DFT results

The (100) surface of Na2Fe2OSe2 (I4/mmm) (10.0 Å film) was studied in DFT-PBEsol, where its avg. NN distance rNN equals 2.321 angstrom, its film thickness measured between the outermost atomic centers equals 8.282 angstrom and its smallest interatomic separation equals 1.963 angstrom. Within DFT-r2SCAN, Y4SeS2(10-11) surface (No. 166) (6.6 Å film) is found to have an avg. NN distance rNN of 2.693 angstrom, a film thickness measured between the outermost atomic centers of 6.400 angstrom and a smallest interatomic separation of 2.623 angstrom. Within DFT-PBEsol, NbCo3(0001) surface (No. 166) (8.2 Å film) is found to have an avg. NN distance rNN of 2.468 angstrom, a film thickness measured between the outermost atomic centers of 6.128 angstrom and a smallest interatomic separation of 2.448 angstrom. The (11-20) surface of KIrF6 (R-3m) (11.4 Å film) was studied in DFT-HSE06, where its avg. NN distance rNN equals 1.997 angstrom, its film thickness measured between the outermost atomic centers equals 10.52 angstrom and its smallest interatomic separation equals 1.847 angstrom. ordered HgSe0.4Te0.6(100) surface (No. 119) (4.5 Å film) was studied in DFT-r2SCAN, where its avg. NN distance rNN equals 2.676 angstrom, its film thickness measured between the outermost atomic centers equals 3.044 angstrom and its smallest interatomic separation equals 2.593 angstrom. The (11-20) surface of VMo3Ga2C2 (P3m1) (6.0 Å film) was studied in DFT-r2SCAN, where its avg. NN distance rNN equals 2.171 angstrom, its film thickness measured between the outermost atomic centers equals 4.801 angstrom and its smallest interatomic separation equals 1.911 angstrom. Within DFT-HSE06, the (100) surface of SrGeOSe2 (P212121) (9.3 Å film) is found to have an avg. NN distance rNN of 2.109 angstrom, a film thickness measured between the outermost atomic centers of 9.295 angstrom and a smallest interatomic separation of 1.710 angstrom. A sheet of GeBi2Se4 (R3m) (1 layer) was studied in r2SCAN+rVV10, where its avg. NN distance rNN equals 2.814 angstrom, its thickness between the outermost atoms equals 10.68 angstrom and its cell parameter a equals 4.047 angstrom. Within DFT-r2SCAN, ordered Ta0.5Nb0.5N(11-20) surface (No. 187) (5.9 Å film) is found to have an avg. NN distance rNN of 2.107 angstrom, a film thickness measured between the outermost atomic centers of 4.241 angstrom and a smallest interatomic separation of 2.035 angstrom. In2AlAs3(110) surface (No. 20) (5.6 Å film) was studied in DFT-PBEsol, where its avg. NN distance rNN equals 2.565 angstrom, its film thickness measured between the outermost atomic centers equals 4.669 angstrom and its smallest interatomic separation equals 2.462 angstrom. Within DFT-r2SCAN, TaPt8(001) surface (No. 139) (3.9 Å film) is found to have an avg. NN distance rNN of 2.624 angstrom, a film thickness measured between the outermost atomic centers of 2.357 angstrom and a smallest interatomic separation of 2.623 angstrom. NiAl5(11-20) surface (No. 164) (7.0 Å film) was studied in DFT-r2SCAN, where its avg. NN distance rNN equals 2.571 angstrom, its film thickness measured between the outermost atomic centers equals 5.625 angstrom and its smallest interatomic separation equals 2.323 angstrom. Within DFT-PBEsol, CaPd2SiP(100) surface (No. 107) (4.1 Å film) is found to have an avg. NN distance rNN of 2.413 angstrom, a film thickness measured between the outermost atomic centers of 2.733 angstrom and a smallest interatomic separation of 2.297 angstrom. Within DFT-r2SCAN, Mg5Rh6Sn(010) surface (No. 65) (13.1 Å film) is found to have an avg. NN distance rNN of 2.660 angstrom, a film thickness measured between the outermost atomic centers of 11.26 angstrom and a smallest interatomic separation of 2.616 angstrom. The (100) surface of RaBe2P2 (I4/mmm) (5.6 Å film) was studied in DFT-HSE06, where its avg. NN distance rNN equals 2.369 angstrom, its film thickness measured between the outermost atomic centers equals 3.972 angstrom and its smallest interatomic separation equals 2.092 angstrom. Ti4Mo(100) surface (No. 87) (10.7 Å film) was studied in DFT-r2SCAN, where its avg. NN distance rNN equals 2.639 angstrom, its film thickness measured between the outermost atomic centers equals 9.634 angstrom and its smallest interatomic separation equals 2.579 angstrom. YAlSi(110) surface (No. 109) (5.7 Å film) was studied in DFT-r2SCAN, where its avg. NN distance rNN equals 2.592 angstrom, its film thickness measured between the outermost atomic centers equals 4.320 angstrom and its smallest interatomic separation equals 2.381 angstrom. TiTa4Mo5(101) surface (No. 123) (9.4 Å film) was studied in DFT-r2SCAN, where its avg. NN distance rNN equals 2.634 angstrom, its film thickness measured between the outermost atomic centers equals 8.469 angstrom and its smallest interatomic separation equals 2.401 angstrom. Within DFT-PBEsol, YbCeSe3(110) surface (No. 63) (15.2 Å film) is found to have an avg. NN distance rNN of 2.777 angstrom, a film thickness measured between the outermost atomic centers of 14.07 angstrom and a smallest interatomic separation of 2.725 angstrom. In2TeS4(100) surface (No. 87) (7.3 Å film) was studied in DFT-r2SCAN, where its avg. NN distance rNN equals 2.441 angstrom, its film thickness measured between the outermost atomic centers equals 6.569 angstrom and its smallest interatomic separation equals 2.409 angstrom. Within DFT-r2SCAN, Ta4Ir(100) surface (No. 87) (7.1 Å film) is found to have an avg. NN distance rNN of 2.689 angstrom, a film thickness measured between the outermost atomic centers of 6.207 angstrom and a smallest interatomic separation of 2.666 angstrom. A film with its surfaces parallel to the (010) planes of Au5Cu (about 8 Å thick ({11-20} on the underlying hexagonal axes), with Ag for the outermost Au) was studied in DFT-PBEsol, where its avg. NN distance rNN equals 2.656 angstrom, its thickness between the outermost atoms equals 7.222 angstrom and its substituent–host nearest-neighbor distance in the film equals 2.659 angstrom. NpOs2Si2(100) surface (No. 139) (4.1 Å film) was studied in DFT-PBEsol (remark: doubtful), where its avg. NN distance rNN equals 2.400 angstrom and its smallest interatomic separation equals 2.390 angstrom. Within DFT-r2SCAN, MgYSc2Zn4(10-10) surface (No. 166) (5.4 Å film) is found to have an avg. NN distance rNN of 2.755 angstrom, a film thickness measured between the outermost atomic centers of 4.836 angstrom and a smallest interatomic separation of 2.610 angstrom.